Computed values

| compound | case | method | remark | transition level above valence band of Si (+2/+1) [eV] | transition level above valence band of Si (+2/0) [eV] | transition level above valence band of Si (+1/0) [eV] |
|---|---|---|---|---|---|---|
| near-interfacial oxygen vacancy in the SiO₂/Si(001) system | 0.2 Å on the Si side of interface 2, site bonded to 2 Si atoms | TASK | one site in one model; one charge is only metastable; the same calculation in HSE06 missed its lab check | -0.51 | -1.05 | -1.60 |